Within r²SCAN+rVV10, Ni2Rh7 in P-31m is found to have a cell volume per atom of 13.1 A^3/atom.